Task: estimate the r2SCAN+rVV10 with HSE06 band edges result for a VNi3(101) contact to BiS2(10-1) (remark: this method failed a lab check: a barrier's change between two metals on one substrate).
Answer: p-SBH 0.58 eV

Q: What does r2SCAN with hybrid band edges give for amorphous Al0.6Zn0.4O1.3 on 4H-SiC (remark: a learned potential made the glass)?
A: The valence-band offset (4H-SiC minus Al0.6Zn0.4O1.3) is 2.607 eV.